Q: What does DFT (PBEsol) give for Ba₃NbSn₂O₉ (P3̄m1, #164) (remark: doubtful: the cell and its end members may not have kept one structure)?
A: The energy relative to the composition-weighted average of BaSnO₃ and BaNbO₃ in their Pm3̄m forms is 32.23 meV atom⁻¹.